Calculations on the reaction SiH2Cl* → SiHCl* + H* (decomposition of an adsorbed fragment; the group's H moves to a surface Si atom that is three or more bonds from its site, and its Si atom bonds to a surface Si atom that is two bonds from its site) at the two atoms of one dimer (Si-SiH2Cl and Ge-Cl) on otherwise clean Si(001)-2×1 (2.36 nm² cell) with RPBE//r²SCAN+rVV10 (remark: r2SCAN+rVV10 missed its lab check on barriers; a bare dimer is flat rather than buckled in some state; a spin crossing wasn't calculated; its electronic state is in doubt) yield an activation barrier of 1.12 eV and a reverse barrier of 1.33 eV. Calculations on Al-doped tetragonal (P42/nmc) HfO2 with Al on 12.5% of cation sites and compensating vacancies on 3.12% of O sites (on a (001) polar-phase template at +2% epitaxial strain, in its own energetically favored orientation, one Hf28Al4O62 quasirandom configuration) with r2SCAN (remark: not checked against measurements; the tetragonal cell is distorted, and is tetragonal only on average) yield a mean optical permittivity of 4.40. With RPBE//r²SCAN+rVV10, we obtain for HfI4 adsorbed on bare Ru(0001) slab (1.01 nm² supercell) (remark: not checked against measurements) a molecular adsorption energy (negative if bound) of -2.22 eV. Calculations on the reaction Al(acac)* + 2 F* → Al vacancy + AlF2(acac)(g) at a top Al atom (originally bonded to 5 F) on a-AlF3 (1.39 nm² surface cell) with ωB97M-V//r²SCAN+rVV10 (remark: not checked against measurements; one site of one small amorphous model) yield a desorption energy of the etch product of 3.56 eV. With PBEsol, we obtain for polar orthorhombic Hf0.75Zr0.25O2 (space group Pca2₁) (zero stress, one Hf24Zr8O64 special quasirandom structure (SQS)) a computed band gap of 4.1 eV. With r²SCAN+rVV10, we obtain for tris(N,N'-diisopropylformamidinato)yttrium adsorbed on α-cristobalite SiO2(101) with 4.9 single silanols per nm² (coverage 0.61 per nm², intact) a shortest hydrogen bond (O-H···N, from the surface's H to the acceptor) of 1.70 Å, a largest change in Y-N bond length on adsorption of 0.063 Å and a largest change in C-N bond length on adsorption of 0.027 Å. With r²SCAN+rVV10, we obtain for EtOH adsorbed on bare β-Ga2O3(010) (0.73 intact molecules per nm²) (remark: the surface is metastable, as it has a lower form) an adsorption energy (negative if bound) of -2.02 eV. With LAK on r²SCAN geometries, we obtain for an In atom (bonded to 6 O; 2.72 Å from the defect) (the higher in coupling of 2 such) at interstitial H (charge +1; as a hydroxyl; nearest metals In at 2.7 Å, In at 2.7 Å, In at 2.7 Å, In at 2.8 Å and In at 2.9 Å) in amorphous In2O3 (remark: such values missed their lab check, which had only other elements; a learned potential made the glass) a quadrupole coupling C_Q of ¹¹⁵In of -135 MHz. Calculations on Sn2Cu5S7 (C2, No. 5) (structure optimized with r2SCAN, axes chosen so that a > c > b) with r²SCAN + Boltzmann transport with a constant mean free path (remark: this method missed its lab check) yield an ordinary weak-field Hall coefficient at 295 K (negative if electron-like) (averaged over directions) of 11.7 ×10⁻¹⁰ m³/C. With HSE06 on r²SCAN geometries, we obtain for a Ga atom (bonded to 4 O at 1.84 to 1.87 Å) (the lower in coupling of 2 such) in a-InGaZnO4 at a low density of 5.53 g/cm³ (quenched sample no. 4, free of defects) (remark: such values missed their lab check; a learned potential made the glass) a quadrupole coupling C_Q of ⁷¹Ga of -12.1 MHz. Calculations on an interfacial Si dangling bond with two Si and one Ge neighbours at HfO2/SiO2 on Si0.5Ge0.5(001) coherently strained to Si (0.6 Å into the Si0.5Ge0.5 from interface 4, the lower (001) face of Si0.5Ge0.5 against SiO2, total charge 0, reaction: Si• + H2 → Si-H + H) with HISS (remark: one path at one site in one model; the released atom ends up bonded, not free; the products have a lower arrangement; the same calculation in HSE06 missed its lab check) yield a reaction energy (final less initial state) of 0.30 eV. With HSE06 on r²SCAN geometries, we obtain for an O atom (bonded to 1 In, 1 Ga and 1 Zn; 3.76 Å from the defect) at an O vacancy holding two H (charge 0; as two H on metals; the missing O was bonded to 2 In and 2 Zn; nearest metals Zn at 2.1 Å, Zn at 2.2 Å, In at 2.2 Å, In at 2.5 Å and Zn at 3.5 Å) in In-Ga-Zn oxide (amorphous, 1:1:2 metal atomic ratio) (remark: such values missed their lab check; a learned potential made the glass) a quadrupole coupling C_Q of ¹⁷O of 5.92 MHz. Calculations on the band of the umbrella of CH3 bonded to N (mixed with the antisymmetric deformation of CH3 bonded to Si; 2 modes per cell) at the reacting site after the step N-H* + SiMe2(NMe2)2 → N-SiMe2(NMe2)* + HNMe2 on β-Si3N4(0001) with 6.0 NH2/nm² and 6.0 NH/nm² (cell area 1.5 nm²) with PBEsol (remark: not checked against measurements; the product may have lower forms) yield an infrared intensity (per cell, field normal to the surface) of 2.3 km/mol. With r²SCAN-D4//ωB97X-D3(BJ), we obtain for the gas-phase dissociative electron attachment e⁻ + Ta(NtBu)Cl → TaCl⁻ + NtBu (remark: not checked against measurements; includes a large, rough spin-orbit shift) a thermochemical threshold energy at 0 K of 4.84 eV. With harmonic transition-state theory on r²SCAN+rVV10//rev-vdW-DF2, we obtain for the reaction MoCp(CO)2(NO)* → Mo(CO)2(NO)* + (Cp)* on Mo(111) (remark: the same calculation in rev-vdW-DF2 missed its lab check on barriers; it probably has a faster way to split) a log10 of the forward rate constant in s⁻¹ (200 °C) of 5.5, a log10 of the forward rate constant in s⁻¹ (300 °C) of 6.9, a log10 of the forward rate constant in s⁻¹ (400 °C) of 8.0, a log10 of the backward rate constant in s⁻¹ (300 °C, per site at unit coverages) of 3.9 and a log10 of the reaction probability per collision from the gas (300 °C) of 0.0. Calculations on C_Se point defect in 1L Janus MoSSe (2H), free-standing with dielectric-dependent range-separated hybrid r²SCAN (remark: a charge is only barely stable; such values missed their lab check) yield a transition level above valence band (+1/0) of 0.08 eV, a transition level below conduction band (+1/0) of 2.51 eV and a transition level relative to the vacuum level (+1/0) of -6.25 eV. With r²SCAN+SOC + Boltzmann transport with a constant mean free path, we obtain for Ga3Pt2 (P-3m1, No. 164) (r2SCAN lattice parameters and atomic positions) (remark: the same calculation in r2SCAN missed its lab check) an ordinary weak-field Hall coefficient at 295 K (negative if electron-like) (field along a) of 5.42 ×10⁻¹⁰ m³/C, an ordinary weak-field Hall coefficient at 295 K (negative if electron-like) (field along c) of 3.66 ×10⁻¹⁰ m³/C and an ordinary weak-field Hall coefficient at 295 K (negative if electron-like) (averaged over directions) of 4.83 ×10⁻¹⁰ m³/C. Calculations on antipolar orthorhombic Pbca HfO2 with an aluminum cation fraction of 6.25% and a compensating oxygen-vacancy concentration of 1.56% of O sites (on a (001) polar-phase template at 0% epitaxial strain, in its own energetically favored orientation, one Hf30Al2O63 quasirandom configuration) with r²SCAN+rVV10 yield a volume per cation site of 32.47 Å³ and a mean in-plane stress (positive if tensile) of 0.4 GPa. Calculations on a 6-atom tantalum nucleus on the clean distorted cubic TaN(100) surface (non-reacted adsorption configuration) with RPBE (remark: the same calculation in r2SCAN+rVV10 missed its lab check; rests on an intact structure that is metastable against reacting with the surface; a soft, vacancy-free slab, unlike the real crystal) yield an energy of the heaped or upright form less the flat-lying form of 0.86 eV. With PBEsol, we obtain for La,Ta co-doped antipolar orthorhombic Pbca Hf0.5Zr0.5O2 with 3.12% La and 3.12% Ta on the cation sites (zero stress, one Hf15Zr15LaTaO64 special quasirandom structure (SQS)) (remark: not checked against measurements) an energy relative to the polar Pca21 phase of -14.2 meV per formula unit. Calculations on the As_O defect in zincite (zinc(II) oxide) (charge state -1) with r²SCAN + T-matrix (remark: not checked against measurements; the defect's scattering is probably a little low; a weak resonance can come from the cell's size) yield a resonant phonon-scattering frequency of 1.9 THz. Calculations on (Al, Nb) co-doped SrHfO3 perovskite (1 Al and 1 Nb on Hf sites per 8 f.u.) (minimum-energy configuration among those sampled, fully optimized, P-1 symmetry, a ≤ b ≤ c in pseudocubic notation) with PBEsol on r²SCAN+rVV10 geometries (remark: not checked against measurements) yield a mean Born effective charge of Sr along a of 2.54 e, a mean Born effective charge of Sr along b of 2.54 e, a mean Born effective charge of Sr along c of 2.53 e, a mean Born effective charge of Hf along a of 5.72 e, a mean Born effective charge of Hf along b of 5.72 e and a mean Born effective charge of Hf along c of 5.75 e. With transition-state theory on r²SCAN+rVV10, we obtain for the reaction Hf(NMe2)4 → C8H23HfN4* + H* (by C-H scission; Hf(NMe2)4 = tetrakis(dimethylamido)hafnium) at a full inhibitor layer of CF3COOH (bound by CF3COOH → C2O2F3* + ½ H2; 6.1 per nm²) on bare Cu(111) slab (cell footprint 1.48 nm², gas pressure set to 10 Pa) (remark: not checked against measurements; a higher saddle may lie on the way; a product has no bond to the surface, and might desorb; a surface atom is drawn up, over an unknown barrier; an unconfirmed saddle; the inhibitors move aside, over an unknown barrier; with estimated vibrations) a log10 of the reverse rate constant in s⁻¹ (250 °C) of -7.5. With PBEsol, we obtain for Ruddlesden-Popper Sr2TiO4 with 4 Sr replaced by Pb per 4 formula units (lowest arrangement found, stress-free, space group P21/m, the ideal Ruddlesden-Popper cell's axes a ≤ b) (remark: the same calculation in r2SCAN+rVV10 missed its lab check) a soft-mode frequency along a of 144 cm-1, a soft-mode frequency along b of 116 cm-1, a soft-mode frequency along c of 184 cm-1, a soft-mode share of the ionic permittivity along a of 0.54, a soft-mode share of the ionic permittivity along b of 0.15 and a soft-mode share of the ionic permittivity along c of 0.44.